{"compound": "Al₄HfTa₂", "space_group": "I4/mmm", "method": "r2SCAN meta-GGA", "mass per unit volume [g cm⁻³]": 8.921, "⟨dNN⟩ [Å]": 2.673, "unit-cell edge length a [Å]": 6.690, "lattice parameter c [Å]": 5.392, "mean Hf-site bond distance (CN = 4) [Å]": 2.887}
{"compound": "I₂ORu", "space_group": "Immm", "method": "r2SCAN+D3(BJ)", "mass per unit volume [g cm⁻³]": 6.303, "⟨dNN⟩ [Å]": 2.290, "unit-cell edge length a [Å]": 3.720, "unit-cell parameter b [Å]": 3.997, "lattice parameter c [Å]": 13.14, "mean Ru-site bond distance (CN = 2) [Å]": 1.860}
{"compound": "AuMn₃N", "space_group": "Pm3̄m", "method": "r2SCAN meta-GGA", "remark": "not the ground state", "mass per unit volume [g cm⁻³]": 9.609, "⟨dNN⟩ [Å]": 2.176, "unit-cell edge length a [Å]": 4.019, "mean Mn-site bond distance (CN = 2) [Å]": 2.010, "experiment": "a = 4.024 Å (Mn4N type, 298 K)"}
{"compound": "Ge₃O₄Sn", "space_group": "P1", "method": "r2SCAN+rVV10", "mass per unit volume [g cm⁻³]": 5.064, "⟨dNN⟩ [Å]": 1.936, "unit-cell edge length a [Å]": 4.809, "unit-cell parameter b [Å]": 5.115, "lattice parameter c [Å]": 5.348, "mean bond length at the Ge site for 3-fold coordination [Å]": 1.923}
{"compound": "Au₂CdSiTe₄", "space_group": "I4̄2m", "method": "r2SCAN meta-GGA", "mass per unit volume [g cm⁻³]": 7.018, "⟨dNN⟩ [Å]": 2.642, "unit-cell edge length a [Å]": 6.327, "lattice parameter c [Å]": 12.35, "mean Au-site bond distance (CN = 4) [Å]": 2.727}
{"compound": "GaIn₅N₆", "space_group": "P2/m", "method": "HSE06 hybrid DFT", "mass per unit volume [g cm⁻³]": 8.411, "⟨dNN⟩ [Å]": 2.252, "unit-cell edge length a [Å]": 5.605, "unit-cell parameter b [Å]": 3.235, "lattice parameter c [Å]": 7.925, "conventional unit cell angle β [degrees]": 90.06}
{"compound": "LaAuCuGa", "space_group": "R3m", "method": "r2SCAN meta-GGA", "mass per unit volume [g cm⁻³]": 9.235, "⟨dNN⟩ [Å]": 2.712, "unit-cell edge length a [Å]": 4.389, "mean Au-site bond distance (CN = 7) [Å]": 2.810}
{"compound": "Au₃SrZn₂", "space_group": "P6/mmm", "method": "r2SCAN meta-GGA", "mass per unit volume [g cm⁻³]": 11.14, "⟨dNN⟩ [Å]": 2.771, "unit-cell edge length a [Å]": 5.825, "lattice parameter c [Å]": 4.103, "mean Au-site bond distance (CN = 8) [Å]": 2.783}
{"compound": "PRu₂Si", "space_group": "P4/mmm", "method": "r2SCAN meta-GGA", "mass per unit volume [g cm⁻³]": 8.653, "⟨dNN⟩ [Å]": 2.529, "unit-cell edge length a [Å]": 2.929, "lattice parameter c [Å]": 5.845, "mean Si-site bond distance (CN = 14) [Å]": 2.696}
{"compound": "Cu₂LaY", "space_group": "P4/mmm", "method": "r2SCAN meta-GGA", "mass per unit volume [g cm⁻³]": 6.574, "⟨dNN⟩ [Å]": 3.020, "unit-cell edge length a [Å]": 3.544, "lattice parameter c [Å]": 7.139, "mean Cu-site bond distance (CN = 13) [Å]": 3.228}
{"compound": "WMoRu5Rh", "space_group": "Amm2", "method": "r2SCAN meta-GGA", "mass per unit volume [g cm⁻³]": 13.16, "⟨dNN⟩ [Å]": 2.671, "unit-cell edge length a [Å]": 4.333, "unit-cell parameter b [Å]": 5.466, "lattice parameter c [Å]": 9.460, "mean Rh-site bond distance (CN = 12) [Å]": 2.709}
{"compound": "CuGaSTe", "space_group": "I212121", "method": "r2SCAN meta-GGA", "mass per unit volume [g cm⁻³]": 5.348, "⟨dNN⟩ [Å]": 2.397, "unit-cell edge length a [Å]": 5.654, "unit-cell parameter b [Å]": 5.713, "lattice parameter c [Å]": 11.26, "mean Ga-site bond distance (CN = 4) [Å]": 2.474}